DFT results

Si: silicon with 2 C, 1 N and 1 H added, and 1 Si removed, structure af9955 was studied in PBEsol, where its E − E_initial equals -2.35 eV.